Relaxed structures from a DFT study of a neutral B atom on Ga's site in clean GaAs(001)-β2(2×4)

They can include metastable forms and reference structures, such as a clean host or a free molecule. Learned potentials proposed many of the starting structures, and made any amorphous part.

A slab (As88BGa75H24), relaxed in r2SCAN+rVV10 with the first 56 atoms held:
188
Lattice="15.9741 0 0 0 15.9741 0 0 0 27.5" pbc="T T F"
H 0.833 0 6
H 3.16 0 6
H 7.154 0 6
H 8.82 0 6
H 11.147 0 6
H 15.141 0 6
H 3.16 3.994 6
H 4.827 3.994 6
H 7.154 3.994 6
H 11.147 3.994 6
H 12.814 3.994 6
H 15.141 3.994 6
H 0.833 7.987 6
H 3.16 7.987 6
H 7.154 7.987 6
H 8.82 7.987 6
H 11.147 7.987 6
H 15.141 7.987 6
H 3.16 11.981 6
H 4.827 11.981 6
H 7.154 11.981 6
H 11.147 11.981 6
H 12.814 11.981 6
H 15.141 11.981 6
As 1.997 0 6.994
As 5.99 0 6.994
As 9.984 0 6.994
As 13.977 0 6.994
As 1.997 3.994 6.994
As 5.99 3.994 6.994
As 9.984 3.994 6.994
As 13.977 3.994 6.994
As 1.997 7.987 6.994
As 5.99 7.987 6.994
As 9.984 7.987 6.994
As 13.977 7.987 6.994
As 1.997 11.981 6.994
As 5.99 11.981 6.994
As 9.984 11.981 6.994
As 13.977 11.981 6.994
Ga 1.997 1.997 8.406
Ga 5.99 1.997 8.406
Ga 9.984 1.997 8.406
Ga 13.977 1.997 8.406
Ga 1.997 5.99 8.406
Ga 5.99 5.99 8.406
Ga 9.984 5.99 8.406
Ga 13.977 5.99 8.406
Ga 1.997 9.984 8.406
Ga 5.99 9.984 8.406
Ga 9.984 9.984 8.406
Ga 13.977 9.984 8.406
Ga 1.997 13.977 8.406
Ga 5.99 13.977 8.406
Ga 9.984 13.977 8.406
Ga 13.977 13.977 8.406
As 0.019 2.019 9.819
As 4.008 1.954 9.828
As 8.013 2.022 9.827
As 12 1.951 9.822
As 0.02 5.966 9.808
As 4.015 6.035 9.807
As 8.004 5.962 9.806
As 11.999 6.038 9.811
As 4.012 9.938 9.836
As 11.997 9.932 9.829
As 0.019 10.01 9.818
As 8.014 10.008 9.83
As 0.02 13.948 9.807
As 8.004 13.948 9.809
As 4.02 14.027 9.815
As 11.995 14.031 9.818
Ga 0.099 3.999 11.232
Ga 4.031 4.008 11.175
Ga 8.1 4.007 11.243
Ga 12.04 4 11.165
Ga 0.048 7.982 11.214
Ga 8.05 7.969 11.218
Ga 0.103 11.985 11.238
Ga 4.042 11.996 11.184
Ga 8.104 11.993 11.249
Ga 12.04 11.988 11.168
Ga 0.048 15.962 11.214
Ga 8.048 15.959 11.217
Ga 12.074 0.005 11.303
Ga 4.106 7.964 11.294
Ga 12.076 7.971 11.303
Ga 4.103 15.97 11.296
As 2.071 4.027 12.633
As 6.048 3.992 12.57
As 10.093 4.027 12.627
As 14.041 4.012 12.576
As 2.057 7.961 12.646
As 2.078 12.015 12.638
As 6.059 11.979 12.587
As 10.097 12.013 12.636
As 14.045 11.999 12.581
As 2.055 15.937 12.649
As 6.103 0.016 12.703
As 10.031 7.928 12.682
As 6.104 7.96 12.704
As 14.073 7.972 12.696
As 14.073 15.949 12.694
As 10.028 15.968 12.681
Ga 2.083 2.011 13.979
Ga 14.052 2.042 14.003
Ga 9.991 2.054 14.027
Ga 2.101 10.004 13.989
Ga 6.075 10.013 14.037
Ga 10.038 9.996 13.985
Ga 14.061 10.036 14.019
Ga 6.073 13.94 14.037
Ga 6.085 2.065 14.063
Ga 6.087 5.913 14.064
Ga 14.051 5.94 14.08
Ga 1.994 5.977 14.113
Ga 14.061 13.921 14.093
Ga 2.005 13.957 14.131
Ga 10.129 13.96 14.122
Ga 10.092 5.929 14.164
As 12.01 2.022 15.339
As 0.109 2.048 15.365
As 4.058 2.034 15.406
As 4.057 5.945 15.421
As 0.127 10.039 15.372
As 4.074 10.04 15.431
As 8.074 10.01 15.43
As 12.02 10.021 15.361
As 4.069 13.914 15.447
As 8.075 13.94 15.445
As 8.042 2.256 15.542
As 8.05 5.718 15.557
As 0.001 5.961 15.594
As 12.124 5.959 15.584
As 0.01 13.943 15.613
As 12.132 13.94 15.595
Ga 8.089 0.071 16.7
Ga 8.095 7.91 16.7
Ga 4.057 7.989 16.725
Ga 4.052 15.972 16.727
Ga 12.306 0.116 16.808
Ga 15.806 0.129 16.825
B 8.008 3.984 16.845
Ga 12.312 8.101 16.81
Ga 15.816 8.111 16.818
Ga 12.134 3.862 16.931
Ga 4.168 3.986 16.891
Ga 15.86 3.881 16.965
Ga 12.228 11.853 16.968
Ga 15.903 11.86 16.994
Ga 4.129 11.973 16.965
Ga 8.03 11.972 16.957
As 6.089 8.007 18.028
As 6.085 15.951 18.029
As 1.971 0.016 18.09
As 10.17 0.009 18.053
As 9.771 3.972 18.083
As 1.977 7.997 18.087
As 10.175 7.997 18.055
As 6.29 3.981 18.215
As 2.117 3.977 18.335
As 14.042 0.724 18.426
As 14.06 8.687 18.428
As 2.103 11.966 18.423
As 10.068 11.964 18.392
As 13.989 3.25 18.474
As 14.057 11.212 18.495
As 6.087 11.967 18.506
Ga 9.399 1.877 19.345
Ga 9.421 6.096 19.314
Ga 2.714 1.875 19.424
Ga 2.696 6.106 19.393
Ga 2.7 14.134 19.445
Ga 9.493 14.123 19.424
Ga 2.72 9.821 19.472
Ga 9.477 9.827 19.453
Ga 6.149 1.823 19.597
Ga 6.149 6.146 19.58
Ga 6.114 9.746 19.725
Ga 6.111 14.194 19.71
As 4.211 6.631 21.146
As 4.22 1.322 21.172
As 8.035 1.281 21.191
As 8.045 6.669 21.164
As 4.187 9.143 21.228
As 8.047 9.175 21.24
As 8.053 14.748 21.218
As 4.178 14.784 21.208

A slab (As88BGa75H24), relaxed in r2SCAN+rVV10 with the first 56 atoms held:
188
Lattice="15.9741 0 0 0 15.9741 0 0 0 27.5" pbc="T T F"
H 0.833 0 6
H 3.16 0 6
H 7.154 0 6
H 8.82 0 6
H 11.147 0 6
H 15.141 0 6
H 3.16 3.994 6
H 4.827 3.994 6
H 7.154 3.994 6
H 11.147 3.994 6
H 12.814 3.994 6
H 15.141 3.994 6
H 0.833 7.987 6
H 3.16 7.987 6
H 7.154 7.987 6
H 8.82 7.987 6
H 11.147 7.987 6
H 15.141 7.987 6
H 3.16 11.981 6
H 4.827 11.981 6
H 7.154 11.981 6
H 11.147 11.981 6
H 12.814 11.981 6
H 15.141 11.981 6
As 1.997 0 6.994
As 5.99 0 6.994
As 9.984 0 6.994
As 13.977 0 6.994
As 1.997 3.994 6.994
As 5.99 3.994 6.994
As 9.984 3.994 6.994
As 13.977 3.994 6.994
As 1.997 7.987 6.994
As 5.99 7.987 6.994
As 9.984 7.987 6.994
As 13.977 7.987 6.994
As 1.997 11.981 6.994
As 5.99 11.981 6.994
As 9.984 11.981 6.994
As 13.977 11.981 6.994
Ga 1.997 1.997 8.406
Ga 5.99 1.997 8.406
Ga 9.984 1.997 8.406
Ga 13.977 1.997 8.406
Ga 1.997 5.99 8.406
Ga 5.99 5.99 8.406
Ga 9.984 5.99 8.406
Ga 13.977 5.99 8.406
Ga 1.997 9.984 8.406
Ga 5.99 9.984 8.406
Ga 9.984 9.984 8.406
Ga 13.977 9.984 8.406
Ga 1.997 13.977 8.406
Ga 5.99 13.977 8.406
Ga 9.984 13.977 8.406
Ga 13.977 13.977 8.406
As 0.016 2.026 9.829
As 4.008 1.951 9.826
As 8.017 2.032 9.836
As 12.002 1.955 9.824
As 0.02 5.962 9.809
As 4.015 6.031 9.805
As 8.003 5.958 9.805
As 12 6.034 9.807
As 4.007 9.944 9.826
As 12.001 9.943 9.819
As 0.02 10.011 9.82
As 8.013 10.016 9.827
As 0.016 13.943 9.82
As 8.008 13.943 9.816
As 4.014 14.019 9.807
As 12.001 14.022 9.813
Ga 4.041 4.004 11.176
Ga 12.041 4.003 11.175
Ga 0.058 7.98 11.207
Ga 8.04 7.973 11.2
Ga 4.03 11.995 11.183
Ga 12.041 11.987 11.177
Ga 0.048 15.965 11.221
Ga 8.054 15.962 11.215
Ga 0.088 4.008 11.254
Ga 8.113 4.018 11.265
Ga 4.092 7.972 11.272
Ga 12.087 7.982 11.275
Ga 0.082 11.975 11.26
Ga 8.11 11.988 11.267
Ga 4.087 15.956 11.281
Ga 12.096 15.969 11.284
As 2.081 4.014 12.631
As 6.053 3.999 12.585
As 14.025 4.039 12.612
As 2.062 7.949 12.643
As 10.04 7.958 12.626
As 2.069 12.01 12.646
As 6.047 11.981 12.585
As 14.02 11.971 12.623
As 6.084 -0.001 12.672
As 10.111 4.054 12.659
As 6.081 7.987 12.671
As 14.078 7.971 12.675
As 10.111 12.001 12.661
As 2.055 15.929 12.657
As 10.059 15.95 12.654
As 14.074 15.956 12.703
Ga 2.102 2.004 13.989
Ga 6.067 2.032 14.031
Ga 10.055 2.026 13.988
Ga 14.059 2.051 14.018
Ga 6.065 5.961 14.036
Ga 2.091 9.99 13.987
Ga 6.05 10.017 14.035
Ga 10.051 9.972 13.999
Ga 6.058 13.943 14.031
Ga 2.021 5.96 14.107
Ga 10.159 6.017 14.145
Ga 14.036 5.989 14.116
Ga 14.024 9.983 14.056
Ga 1.99 13.949 14.146
Ga 14.053 13.923 14.097
Ga 10.136 13.964 14.126
As 0.126 2.028 15.368
As 4.074 2.045 15.432
As 8.073 2.062 15.416
As 12.03 2.098 15.373
As 8.079 5.935 15.431
As 11.988 9.817 15.449
As 0.115 9.994 15.366
As 4.054 10.032 15.44
As 8.059 10.057 15.409
As 8.065 13.927 15.431
As 4.066 5.94 15.453
As 4.06 13.923 15.452
As 0.028 5.916 15.569
As 12.131 13.937 15.604
As 15.964 13.909 15.631
As 12.133 6.209 15.68
Ga 4.054 0.002 16.744
Ga 8.077 0.012 16.716
Ga 8.126 8.004 16.698
B 12.147 8.138 16.699
Ga 15.803 0.108 16.827
Ga 12.305 0.15 16.821
Ga 4.027 7.991 16.754
Ga 15.741 8.043 16.773
Ga 8.034 3.994 16.938
Ga 12.197 11.794 16.939
Ga 8.009 11.989 16.936
Ga 15.916 3.86 16.973
Ga 4.134 3.987 16.951
Ga 12.248 3.982 16.961
Ga 15.843 11.791 16.997
Ga 4.104 11.976 16.958
As 10.356 8.042 17.909
As 6.097 7.996 18.033
As 1.965 0.01 18.095
As 6.075 0.008 18.065
As 10.166 0.034 18.066
As 1.903 7.998 18.114
As 13.722 8.493 18.109
As 10.095 3.984 18.345
As 10.068 12.009 18.34
As 14.055 0.739 18.434
As 2.1 3.98 18.394
As 13.972 11.016 18.45
As 2.059 11.956 18.402
As 14.069 3.27 18.484
As 6.094 3.985 18.482
As 6.071 11.98 18.484
Ga 9.619 6.181 19.292
Ga 9.58 9.845 19.338
Ga 2.691 6.134 19.43
Ga 2.668 14.108 19.435
Ga 9.485 14.14 19.42
Ga 2.695 1.852 19.462
Ga 9.474 1.876 19.451
Ga 2.699 9.834 19.463
Ga 6.085 1.784 19.727
Ga 6.134 6.205 19.675
Ga 6.122 9.768 19.695
Ga 6.085 14.189 19.711
As 8.154 6.736 21.084
As 8.131 9.237 21.119
As 4.148 1.237 21.245
As 8.027 1.256 21.242
As 4.194 6.718 21.194
As 4.194 9.223 21.219
As 4.139 14.704 21.22
As 8.035 14.721 21.22

A slab (As88BGa75H24), relaxed in r2SCAN+rVV10 with the first 56 atoms held:
188
Lattice="15.9741 0 0 0 15.9741 0 0 0 27.5" pbc="T T F"
H 0.833 0 6
H 3.16 0 6
H 7.154 0 6
H 8.82 0 6
H 11.147 0 6
H 15.141 0 6
H 3.16 3.994 6
H 4.827 3.994 6
H 7.154 3.994 6
H 11.147 3.994 6
H 12.814 3.994 6
H 15.141 3.994 6
H 0.833 7.987 6
H 3.16 7.987 6
H 7.154 7.987 6
H 8.82 7.987 6
H 11.147 7.987 6
H 15.141 7.987 6
H 3.16 11.981 6
H 4.827 11.981 6
H 7.154 11.981 6
H 11.147 11.981 6
H 12.814 11.981 6
H 15.141 11.981 6
As 1.997 0 6.994
As 5.99 0 6.994
As 9.984 0 6.994
As 13.977 0 6.994
As 1.997 3.994 6.994
As 5.99 3.994 6.994
As 9.984 3.994 6.994
As 13.977 3.994 6.994
As 1.997 7.987 6.994
As 5.99 7.987 6.994
As 9.984 7.987 6.994
As 13.977 7.987 6.994
As 1.997 11.981 6.994
As 5.99 11.981 6.994
As 9.984 11.981 6.994
As 13.977 11.981 6.994
Ga 1.997 1.997 8.406
Ga 5.99 1.997 8.406
Ga 9.984 1.997 8.406
Ga 13.977 1.997 8.406
Ga 1.997 5.99 8.406
Ga 5.99 5.99 8.406
Ga 9.984 5.99 8.406
Ga 13.977 5.99 8.406
Ga 1.997 9.984 8.406
Ga 5.99 9.984 8.406
Ga 9.984 9.984 8.406
Ga 13.977 9.984 8.406
Ga 1.997 13.977 8.406
Ga 5.99 13.977 8.406
Ga 9.984 13.977 8.406
Ga 13.977 13.977 8.406
As 12.001 1.949 9.819
As 0.019 2.017 9.821
As 4.006 1.955 9.826
As 8.013 2.019 9.828
As 0.02 5.966 9.81
As 4.015 6.036 9.804
As 8.003 5.962 9.806
As 12 6.039 9.808
As 12.002 9.939 9.824
As 0.017 10.003 9.828
As 4.007 9.951 9.825
As 8.018 10.004 9.836
As 8.009 13.949 9.816
As 0.017 13.958 9.819
As 4.014 14.019 9.806
As 12.001 14.024 9.813
Ga 0.035 0.001 11.24
Ga 0.106 3.997 11.23
Ga 4.035 4.009 11.173
Ga 8.093 4.005 11.239
Ga 12.037 4 11.161
Ga 0.04 7.972 11.234
Ga 8.062 7.962 11.228
Ga 0.103 11.986 11.241
Ga 4.034 12 11.187
Ga 12.044 11.988 11.173
Ga 8.058 15.962 11.229
Ga 4.096 7.98 11.27
Ga 12.091 7.98 11.288
Ga 8.11 11.99 11.255
Ga 4.085 15.958 11.277
Ga 12.091 15.968 11.29
As 2.078 4.031 12.632
As 6.046 3.989 12.576
As 10.086 4.023 12.616
As 14.043 4.008 12.567
As 2.066 7.97 12.643
As 2.074 12.026 12.649
As 6.054 11.977 12.582
As 10.106 12.005 12.647
As 14.045 11.999 12.589
As 14.052 0.004 12.732
As 10.068 7.927 12.675
As 14.057 7.948 12.722
As 6.085 7.983 12.674
As 2.053 15.942 12.658
As 6.078 15.963 12.674
As 10.067 15.954 12.676
Ga 2.091 2.019 13.984
Ga 6.046 2.025 14.024
Ga 10.047 2.041 14.003
Ga 6.062 5.948 14.025
Ga 2.108 10.009 13.994
Ga 6.071 10.017 14.036
Ga 10.057 9.984 13.994
Ga 14.06 10.027 14.02
Ga 6.059 13.932 14.037
Ga 14.026 2.085 14.052
Ga 14.039 5.897 14.111
Ga 2.022 5.987 14.104
Ga 14.057 13.926 14.099
Ga 10.137 13.954 14.131
Ga 10.158 5.925 14.15
Ga 1.994 13.968 14.151
As 4.055 2.041 15.432
As 8.049 2.042 15.402
As 0.115 2.079 15.364
As 4.067 5.936 15.444
As 8.07 5.917 15.422
As 4.079 10.036 15.441
As 8.075 10.039 15.423
As 12.035 9.95 15.378
As 0.129 10.053 15.37
As 8.066 13.896 15.437
As 11.989 2.21 15.453
As 4.063 13.919 15.462
As 0.028 5.996 15.567
As 12.136 13.957 15.606
As 15.967 13.975 15.635
As 12.137 5.727 15.685
Ga 4.035 0 16.749
Ga 4.068 7.986 16.741
Ga 8.091 7.977 16.703
Ga 8.064 15.964 16.7
Ga 12.285 0.177 16.807
Ga 15.765 0.185 16.845
B 12.143 3.839 16.775
Ga 12.338 7.991 16.83
Ga 15.834 8.126 16.817
Ga 15.82 3.94 16.923
Ga 4.102 3.984 16.945
Ga 8.057 3.972 16.917
Ga 12.225 11.824 16.968
Ga 15.894 11.871 16.992
Ga 4.133 11.972 16.973
Ga 8.023 11.964 16.961
As 10.192 7.995 18.032
As 10.161 15.942 18.029
As 1.94 0.022 18.106
As 6.068 0.001 18.057
As 10.265 3.942 18.143
As 1.985 8.001 18.097
As 6.093 7.976 18.055
As 13.725 3.445 18.166
As 13.982 0.915 18.4
As 2.037 3.982 18.389
As 14.079 8.662 18.434
As 10.066 11.947 18.395
As 2.091 11.967 18.409
As 6.092 3.974 18.455
As 14.056 11.192 18.497
As 6.091 11.962 18.517
Ga 9.559 1.885 19.331
Ga 9.59 6.045 19.293
Ga 2.683 6.117 19.431
Ga 2.677 14.125 19.439
Ga 9.486 14.103 19.427
Ga 2.691 1.866 19.461
Ga 2.715 9.838 19.471
Ga 9.489 9.806 19.452
Ga 6.102 1.791 19.704
Ga 6.107 6.166 19.683
Ga 6.117 9.732 19.736
Ga 6.1 14.197 19.718
As 8.115 6.591 21.118
As 4.17 1.258 21.232
As 8.097 1.328 21.152
As 4.171 6.697 21.208
As 8.07 9.102 21.225
As 4.176 9.204 21.246
As 4.15 14.724 21.219
As 8.057 14.789 21.208

A slab (As88BGa75H24), relaxed in r2SCAN+rVV10 with the first 56 atoms held:
188
Lattice="15.9741 0 0 0 15.9741 0 0 0 27.5" pbc="T T F"
H 0.833 0 6
H 3.16 0 6
H 7.154 0 6
H 8.82 0 6
H 11.147 0 6
H 15.141 0 6
H 3.16 3.994 6
H 4.827 3.994 6
H 7.154 3.994 6
H 11.147 3.994 6
H 12.814 3.994 6
H 15.141 3.994 6
H 0.833 7.987 6
H 3.16 7.987 6
H 7.154 7.987 6
H 8.82 7.987 6
H 11.147 7.987 6
H 15.141 7.987 6
H 3.16 11.981 6
H 4.827 11.981 6
H 7.154 11.981 6
H 11.147 11.981 6
H 12.814 11.981 6
H 15.141 11.981 6
As 1.997 0 6.994
As 5.99 0 6.994
As 9.984 0 6.994
As 13.977 0 6.994
As 1.997 3.994 6.994
As 5.99 3.994 6.994
As 9.984 3.994 6.994
As 13.977 3.994 6.994
As 1.997 7.987 6.994
As 5.99 7.987 6.994
As 9.984 7.987 6.994
As 13.977 7.987 6.994
As 1.997 11.981 6.994
As 5.99 11.981 6.994
As 9.984 11.981 6.994
As 13.977 11.981 6.994
Ga 1.997 1.997 8.406
Ga 5.99 1.997 8.406
Ga 9.984 1.997 8.406
Ga 13.977 1.997 8.406
Ga 1.997 5.99 8.406
Ga 5.99 5.99 8.406
Ga 9.984 5.99 8.406
Ga 13.977 5.99 8.406
Ga 1.997 9.984 8.406
Ga 5.99 9.984 8.406
Ga 9.984 9.984 8.406
Ga 13.977 9.984 8.406
Ga 1.997 13.977 8.406
Ga 5.99 13.977 8.406
Ga 9.984 13.977 8.406
Ga 13.977 13.977 8.406
As 0.019 2.018 9.817
As 4.023 1.99 9.85
As 12.001 1.95 9.818
As 8 2.052 9.848
As 0.02 5.965 9.805
As 4.015 6.034 9.801
As 8.004 5.958 9.8
As 11.999 6.037 9.805
As 4.021 9.919 9.846
As 12.001 9.941 9.817
As 0.019 10.009 9.817
As 8.002 9.983 9.846
As 8.003 13.945 9.805
As 0.019 13.95 9.806
As 4.016 14.02 9.805
As 12 14.023 9.806
Ga 0.101 3.999 11.229
Ga 12.039 4.001 11.16
Ga 4.074 4.052 11.227
Ga 0.048 7.98 11.211
Ga 0.1 11.986 11.234
Ga 4.041 11.988 11.173
Ga 8.098 11.984 11.24
Ga 12.039 11.988 11.165
Ga 0.049 15.964 11.214
Ga 8.045 15.966 11.2
Ga 8.069 4.045 11.29
Ga 4.123 7.936 11.312
Ga 8.016 7.93 11.251
Ga 12.091 7.982 11.275
Ga 4.095 15.97 11.266
Ga 12.09 15.966 11.279
As 2.076 4.023 12.625
As 10.095 4.023 12.623
As 14.04 4.009 12.57
As 2.061 7.96 12.633
As 10.048 7.959 12.635
As 6.053 11.941 12.574
As 2.077 12.015 12.628
As 10.093 12.014 12.627
As 14.04 12 12.576
As 2.06 15.939 12.637
As 10.048 15.938 12.637
As 6.084 0.027 12.663
As 6.059 4.218 12.725
As 14.071 7.971 12.687
As 14.071 15.951 12.689
As 6.081 7.76 12.8
Ga 2.096 2.01 13.971
Ga 10.036 2.009 13.97
Ga 14.052 2.042 14.004
Ga 6.066 2.096 14.009
B 6.067 5.958 13.996
Ga 6.064 9.94 14.012
Ga 2.098 10.001 13.975
Ga 10.033 10.001 13.975
Ga 14.051 10.033 14.008
Ga 6.066 13.936 14.011
Ga 14.053 5.937 14.072
Ga 2.085 5.975 14.092
Ga 10.048 5.973 14.092
Ga 14.053 13.924 14.083
Ga 2.001 13.959 14.115
Ga 10.132 13.958 14.115
As 4.298 5.944 15.245
As 7.836 5.934 15.245
As 0.118 2.045 15.348
As 12.012 2.03 15.349
As 4.074 2.039 15.4
As 8.059 2.049 15.399
As 0.12 10.033 15.351
As 4.075 10.039 15.406
As 8.055 10.049 15.404
As 12.011 10.017 15.353
As 4.067 13.921 15.425
As 8.066 13.911 15.424
As 0.044 5.953 15.561
As 12.089 5.958 15.562
As 0.004 13.94 15.593
As 12.128 13.944 15.594
Ga 4.117 7.954 16.637
Ga 8.018 7.955 16.626
Ga 4.057 -0.001 16.714
Ga 8.077 -0.001 16.702
Ga 12.302 0.12 16.813
Ga 15.806 0.125 16.802
Ga 4.18 4.027 16.841
Ga 7.955 4.027 16.849
Ga 12.292 8.091 16.801
Ga 15.817 8.096 16.789
Ga 12.211 3.878 16.938
Ga 15.898 3.882 16.947
Ga 4.123 11.977 16.932
Ga 8.011 11.976 16.94
Ga 12.217 11.85 16.958
Ga 15.891 11.854 16.966
As 6.07 0.002 18.042
As 2.021 7.974 17.983
As 6.071 7.993 18.041
As 10.109 7.975 17.982
As 1.969 0.014 18.06
As 10.16 0.014 18.059
As 2.131 4.002 18.283
As 10.007 4.002 18.285
As 14.058 0.723 18.416
As 14.058 8.671 18.405
As 2.087 11.965 18.37
As 10.051 11.964 18.372
As 14.052 3.251 18.462
As 6.066 3.989 18.45
As 14.052 11.199 18.475
As 6.066 11.976 18.483
Ga 2.709 1.877 19.39
Ga 9.426 1.878 19.392
Ga 2.685 6.126 19.373
Ga 9.449 6.127 19.373
Ga 2.709 9.816 19.39
Ga 9.426 9.816 19.391
Ga 2.664 14.121 19.418
Ga 9.47 14.12 19.418
Ga 6.069 1.789 19.691
Ga 6.069 6.192 19.678
Ga 6.068 9.764 19.709
Ga 6.069 14.195 19.7
As 4.126 1.265 21.205
As 8.01 1.265 21.208
As 4.12 6.706 21.186
As 8.017 6.706 21.188
As 4.119 9.21 21.21
As 8.017 9.211 21.212
As 4.121 14.733 21.206
As 8.015 14.732 21.208

A slab (As88BGa75H24), relaxed in r2SCAN+rVV10 with the first 56 atoms held:
188
Lattice="15.9741 0 0 0 15.9741 0 0 0 27.5" pbc="T T F"
H 0.833 0 6
H 3.16 0 6
H 7.154 0 6
H 8.82 0 6
H 11.147 0 6
H 15.141 0 6
H 3.16 3.994 6
H 4.827 3.994 6
H 7.154 3.994 6
H 11.147 3.994 6
H 12.814 3.994 6
H 15.141 3.994 6
H 0.833 7.987 6
H 3.16 7.987 6
H 7.154 7.987 6
H 8.82 7.987 6
H 11.147 7.987 6
H 15.141 7.987 6
H 3.16 11.981 6
H 4.827 11.981 6
H 7.154 11.981 6
H 11.147 11.981 6
H 12.814 11.981 6
H 15.141 11.981 6
As 1.997 0 6.994
As 5.99 0 6.994
As 9.984 0 6.994
As 13.977 0 6.994
As 1.997 3.994 6.994
As 5.99 3.994 6.994
As 9.984 3.994 6.994
As 13.977 3.994 6.994
As 1.997 7.987 6.994
As 5.99 7.987 6.994
As 9.984 7.987 6.994
As 13.977 7.987 6.994
As 1.997 11.981 6.994
As 5.99 11.981 6.994
As 9.984 11.981 6.994
As 13.977 11.981 6.994
Ga 1.997 1.997 8.406
Ga 5.99 1.997 8.406
Ga 9.984 1.997 8.406
Ga 13.977 1.997 8.406
Ga 1.997 5.99 8.406
Ga 5.99 5.99 8.406
Ga 9.984 5.99 8.406
Ga 13.977 5.99 8.406
Ga 1.997 9.984 8.406
Ga 5.99 9.984 8.406
Ga 9.984 9.984 8.406
Ga 13.977 9.984 8.406
Ga 1.997 13.977 8.406
Ga 5.99 13.977 8.406
Ga 9.984 13.977 8.406
Ga 13.977 13.977 8.406
As 0.02 2.016 9.816
As 4.008 1.954 9.824
As 8.027 2.047 9.847
As 11.989 1.982 9.841
As 0.02 5.965 9.805
As 4.016 6.034 9.802
As 8.004 5.957 9.802
As 11.999 6.037 9.804
As 4.007 9.947 9.824
As 11.988 9.914 9.839
As 0.02 10.011 9.816
As 8.027 9.981 9.848
As 8.005 13.945 9.804
As 0.02 13.951 9.806
As 4.015 14.02 9.803
As 11.998 14.024 9.809
Ga 0.103 3.996 11.225
Ga 4.04 4.009 11.172
Ga 12.006 4.042 11.213
Ga 0.052 7.982 11.208
Ga 0.1 11.987 11.235
Ga 4.036 11.998 11.18
Ga 8.105 11.985 11.239
Ga 12.033 11.979 11.162
Ga 0.048 15.963 11.215
Ga 8.053 15.963 11.202
Ga 12.086 0.004 11.274
Ga 8.133 4.04 11.284
Ga 8.082 7.931 11.252
Ga 12.061 7.943 11.32
Ga 4.095 7.975 11.269
Ga 4.09 15.958 11.274
As 10.05 -0.001 12.64
As 2.078 4.021 12.623
As 6.057 3.993 12.569
As 14.043 4.007 12.564
As 2.061 7.958 12.636
As 2.074 12.017 12.635
As 6.055 11.98 12.573
As 10.092 11.974 12.631
As 14.038 12.002 12.574
As 2.056 15.936 12.645
As 6.086 7.988 12.664
As 14.075 7.975 12.68
As 6.086 15.969 12.662
As 14.069 15.951 12.688
As 10.09 4.235 12.766
As 10.055 7.743 12.78
Ga 2.096 2.009 13.975
Ga 6.063 2.029 14.017
Ga 14.051 2.043 14
Ga 10.029 2.082 13.962
Ga 13.979 5.94 14.047
Ga 6.143 5.954 14.009
Ga 10.03 9.925 13.971
Ga 2.098 10 13.979
Ga 6.067 10.02 14.025
Ga 14.05 10.034 14.004
Ga 6.064 13.939 14.021
Ga 2.006 5.971 14.1
B 10.088 5.967 14.052
Ga 14.055 13.924 14.084
Ga 1.996 13.958 14.129
Ga 10.133 13.955 14.109
As 0.118 2.049 15.348
As 12.002 2.016 15.33
As 8.299 5.942 15.257
As 12.003 10.033 15.337
As 4.068 2.044 15.414
As 8.066 2.053 15.402
As 4.102 5.935 15.407
As 11.878 5.961 15.353
As 0.119 10.03 15.351
As 4.07 10.033 15.421
As 8.068 10.047 15.413
As 4.065 13.922 15.437
As 8.071 13.913 15.423
As 15.94 5.952 15.55
As 12.13 13.943 15.595
As 15.971 13.94 15.609
Ga 8.138 7.957 16.645
Ga 4.051 0.001 16.725
Ga 8.086 0.001 16.7
Ga 4.068 7.978 16.712
Ga 12.24 8.05 16.701
Ga 12.294 0.123 16.811
Ga 15.796 0.136 16.812
Ga 12.157 3.922 16.841
Ga 15.808 8.088 16.778
Ga 15.886 3.891 16.938
Ga 4.129 3.995 16.917
Ga 8.082 4.029 16.857
Ga 4.119 11.975 16.941
Ga 8.023 11.98 16.939
Ga 12.21 11.847 16.96
Ga 15.879 11.842 16.976
As 6.117 7.949 17.99
As 6.078 15.971 18.038
As 1.96 0.016 18.075
As 10.162 0.015 18.062
As 1.969 7.992 18.053
As 10.173 8.002 18.058
As 14.008 8.604 18.339
As 14.037 0.785 18.404
As 13.999 3.319 18.399
As 2.085 3.987 18.351
As 6.114 4.003 18.407
As 10.066 3.988 18.352
As 2.081 11.968 18.384
As 10.057 11.972 18.38
As 14.033 11.136 18.464
As 6.076 11.969 18.474
Ga 2.69 1.867 19.427
Ga 9.464 1.866 19.43
Ga 2.677 6.125 19.398
Ga 9.485 6.129 19.4
Ga 2.701 9.831 19.424
Ga 9.47 9.84 19.442
Ga 2.671 14.123 19.423
Ga 9.479 14.123 19.423
Ga 6.102 1.799 19.668
Ga 6.098 6.185 19.666
Ga 6.114 9.736 19.66
Ga 6.084 14.189 19.696
As 4.161 1.272 21.2
As 8.017 1.259 21.219
As 4.155 6.703 21.176
As 8.033 6.707 21.197
As 4.179 9.205 21.183
As 8.022 9.212 21.222
As 4.142 14.738 21.201
As 8.024 14.725 21.213
